Calculations on tetragonal HfO<sub>4</sub>Sn [I-4m2] with HSE06 yield a calculated electronic band gap of 4.90 eV.
Calculations on Mg3Cd2ZnTe6 [P-4m2] with PET-OMat-S (machine-learned potential) yield a lowest zone-centre optic mode frequency (negative when imaginary) of 27.78 cm^-1, a mean phonon thermal conductivity κ<sub>ph</sub> at a temperature of 300 K of 4.749 W/(m K), a κ<sub>L</sub> perpendicular to c at room temperature of 5.316 W/(m K), a κ<sub>ph</sub> ∥ c at room temperature of 3.615 W/(m K) and a direction-averaged lattice contribution to the thermal conductivity at room temperature with every element isotopically pure of 4.868 W/(m K).